DFT results

We ran HSE06 + one-dimensional multiphonon theory on a H interstitial adjacent to a C atom occupying a Si lattice site in zincblende Si0.5Ge0.5 (space group F-43m) (an ordered alloy, net spin 1 μB at charge 0 and 0 μB at charge -1, in a metastable form at charge -1) (remark: the same atoms are lower as another defect; from an extrapolated curve; other routes probably dominate; such values missed their lab check badly, and real capture can be far faster) and found that its direct NMP hole capture cross section, 300 K, charge state -1 is 1.7e-20 cm², its direct NMP hole capture cross section, 150 K, charge state -1 is 7.7e-24 cm², its direct NMP hole capture cross section, 450 K, charge state -1 is 7.7e-19 cm², its nonradiative hole capture coefficient at room temperature, direct multiphonon emission, for a centre initially in charge state -1 is 3e-13 cm³/s and its Ea of the hole-capture cross-section σp(T) around 300 K (initial charge state q = -1) is 0.27 eV. When one F atom replacing one O atom in amorphous In-Zn oxide (In:Zn atomic ratio 1:2) (at an O site originally bonded to Zn at 1.95 Å, Zn at 1.98 Å, In at 2.17 Å, In at 2.28 Å) is calculated with DD-PBE0 (remark: a learned potential made the glass; not checked against measurements; one site in one model; may include the glass's own relaxation), the Fermi level, counted upwards from the conduction band minimum, at which the ion takes two electrons and parts into a neutral O vacancy and a distant ion (charge +1) is 0.63 eV.